SnGe₅O₁₂ (P3̄1m)
functional: hybrid DFT (HSE06)
theoretical energy band gap: 3.31 eV

Y2Ir3Ge5 (P4mm)
functional: Meep, on r2SCAN
contrast for dense lines and spaces on the mask: 94.2 %
mask ΔBF between two pitches: 6.7 nm

ScZrTc4 (P63mc), spin-orbit: if heavy
functional: DFT (r2SCAN)
ωln: 14.8 meV
intrinsic London penetration depth from r²SCAN, with any correction for spin-orbit coupling: 76 nm
r2SCAN superconducting coherence length in the clean limit, including any spin-orbit correction: 13 nm
relative spread of the superconducting gap over the Fermi surface (r2SCAN, with any SOC correction): 28 %
r2SCAN λ⟨ω²⟩ with spin-orbit correction where applied: 361 meV²

monoclinic NbTe₂
functional: r2SCAN+rVV10, from the Fermi surface
directionally averaged Drude plasma energy: 2.07 eV

alpha-Fe₂O₃, wavelength: 193
functional: HSE06 with independent particles, at long wavelengths
HSE06 independent-particle refractive index in the long-wavelength limit: 2.28
static birefringence Δn (HSE06, IPA): 0.112
lab value: refractive index = 3 (hematite), size of the birefringence = 0.28 (haematite, at 589 nm)

K₂Li₄Lu₄O₉(201̄) slab (C2/m)
functional: DFT (r2SCAN)
surface energy: 1.03 J/m^2

Sc2TiN2 (P-3m1)
functional: phonons alone in r2SCAN, at 300 K
electron MFP at 300 K from r²SCAN: 9.5 nm

PbCO₃ (R32)
functional: HSE06 with spin-orbit coupling
HSE06 lowest direct band gap minus fundamental band gap, both including spin–orbit coupling: 0.57 eV
valence-band-edge valley splitting calculated with HSE06: 0.000 meV
HSE06 Rashba fraction of the CBM spin texture: 15 %

KTiO(NO₃)₃ (P2₁)
functional: r2SCAN+rVV10
shear modulus: 9 GPa
elastic modulus (E): 22 GPa

pyrochlore Sn₂Ta₂O₇
functional: DFT (r2SCAN)
shear modulus: 92 GPa
elastic modulus (E): 234 GPa

Ag4Ni3O8 (C2/m)
functional: r2SCAN+U+rVV10
volume per atom: 11.4 Å^3/atom

Cu2AuTaTe4 (P-42m), carriers: holes
functional: PBEsol, with the gap widened to HSE06's
electronic part of the relative permittivity after widening the bandgap to that of HSE06: 9.0
static relative permittivity εr with the bandgap opened to match HSE06: 9.6

ZrAsSe (Immm)
functional: DFT (r2SCAN)
energy width of the hyperbolic regime: 0.31 eV
CIELAB chroma: 2
lightness L*: 72
colour coordinate a*: 0.00
b* value: 2
solar absorption efficiency of a flat surface: 54 %

Pt2SiS6 (R-3)
functional: r2SCAN+rVV10
volume per atom: 19.0 Å^3/atom

BS (C2/m), temperature: 300
functional: r2SCAN+rVV10
Γ_4ph/Γ_total of heat-carrying phonons at 300 K (r2SCAN, BTE): 1.8 %
r2SCAN BTE mean free path Λ50 at 50% thermal conductivity accumulation at 300 K: 277.6 nm

ordered Ta₀.₇₅Nb₀.₂₅Te₂ (P3̄m1)
functional: r2SCAN+D4
bulk elastic modulus: 31 GPa